First-principles data

Ba$_{2}$Ag$_{5}$Au$_{12}$ (space group R$\bar{3}$m) by r²SCAN → states at the Fermi level per eV per atom of its element (Ba 5d) 0.31, states at the Fermi level per eV per atom of its element (Ag 4d) 0.033, states at the Fermi level per eV per atom of its element (Au 5d) 0.061
Mg$_{2}$Ni$_{3}$In$_{2}$ (space group R3m) by r²SCAN → states at the Fermi level per eV per atom of its element (Ni 3d) 0.37, states at the Fermi level per eV per atom of its element (In 5s) 0.051, states at the Fermi level per eV per atom of its element (In 5p) 0.39
TcBe8Al3 (space group P3m1) by r²SCAN → states at the Fermi level per eV per atom of its element (Tc 4d) 0.71, states at the Fermi level per eV per atom of its element (Al 3p) 0.089
MgCu$_{6}$Zn$_{6}$ (space group Immm) by r²SCAN → states at the Fermi level per eV per atom of its element (Cu 3d) 0.077, states at the Fermi level per eV per atom of its element (Zn 3d) 0.005